Simulation summary

formula	case	method	remark	energy relative to the wurtzite phase [meV per formula unit]
ZB Zn0.67Mg0.33O containing yttrium dopants on 4.17% of cation sites and compensating cation vacancies at a site fraction of 2.08%	stress-free, one quasi-random Zn29Mg16Y2O48 cell	r²SCAN	not checked against measurements	44.5
cubic rocksalt (B1) Al0.75Sc0.25N with 4.17% boron substitution on the cation sublattice	stress-free, one quasi-random Al34Sc12B2N48 cell	GGA-PBEsol	the same calculation in r2SCAN+rVV10 missed its lab check	93.2
layered hexagonal (held flat) Al0.75Sc0.25N with Lu on 4.17% of the cation sites	stress-free, one quasi-random Al34Sc12Lu2N48 cell	HSE06 on r²SCAN+rVV10 geometries	not checked against measurements	117.5
GaN:Mg,Zr (16.7 and 16.7 cat%, respectively), layered hexagonal structure with the layers fixed flat	stress-free, one quasi-random Ga32Mg8Zr8N48 cell	r²SCAN	not checked against measurements	239.1
sphalerite-structure AlN:La (16.7 at.% of cations)	stress-free, one quasi-random Al40La8N48 cell	GGA-PBEsol	not checked against measurements	-43.6
GaN:Zn (rock salt, 12.5 cation% Zn, 4.17% of N sites vacant for charge compensation)	stress-free, one quasi-random Ga42Zn6N46 cell	r²SCAN+rVV10	this method missed its lab check	749.1
hexagonal AlN (layered, sheets fixed flat) with an average La cation-site occupancy of 8.33% and the dopants limited to every second layer perpendicular to c	stress-free, Al44La4N48 cell	r²SCAN+rVV10	not checked against measurements	325.4
sphalerite-structure Al0.75Sc0.25N:Ga (8.33 at.% of cations)	stress-free, one quasi-random Al32Sc12Ga4N48 cell	LDA	not checked against measurements	89.7